Simulation summary

Crystal & System & Functional & Remark & Result \\
\hline
In-P bond breaking by H2O in the water-solvated In(OH)2(H2O)-PH2 cluster model of InP & no further explicit waters, etchant at 1 mol/L, hydrolysis & ωB97M-V/SMD//B3LYP-D4 & this method missed its lab check; includes the metal's uptake of water; the metal may hold too few waters & electronic energy of the first transition state relative to the separated reactants (2 H transfers) 85.6 kJ/mol; electronic energy of the intermediate relative to the separated reactants (with the bond whole and no new group other than water on the metal) 16.5 kJ/mol; electronic energy of the second transition state relative to the separated reactants (In-P breaks) 32.1 kJ/mol \\
ScF3(100) at its sixfold site & reaction Sc(Me2amd)3* → Sc vacancy + Sc(Me2amd)3(g) (Me2amd = N,N'-dimethylacetamidinate) at a top Sc atom (originally bonded to 6 F), 1.62 nm² cell & r2SCAN+rVV10 & not checked against measurements; a state may be metastable; includes a rearrangement of the surface; the vacancy's form may be peculiar to r2SCAN+rVV10 & desorption energy of the etch product 3.58 eV \\
amorphous SiO2 with 4.1 F per nm² & N atom (bonded to 3 C; one of 2 alike) of intact adsorbed 1,3-dimethylimidazol-2-ylidene, coverage 0.69 per nm² & r2SCAN+rVV10 & one small patch, and a learned potential made the glass; the surface is metastable, as it has a lower form & shortest bond length N-C 1.36 Å; longest bond length N-C 1.46 Å; height above the adsorbate-free surface's top heavy atom -0.8 Å \\
antiparallel bilayer of WGe2N4 with its upper layer shifted 1/6 of the cell's long diagonal from AbBcBbA AcCbCcA stacking & sites lettered from the bottom, anions in capitals, AbBcBbA BaAcAaB is at 1/3 & r2SCAN+rVV10 & not checked against measurements & energy relative to AbBcBbA BaAcAaB stacking 68.24 meV per unit cell; interlayer spacing between the facing atomic planes 3.116 Å \\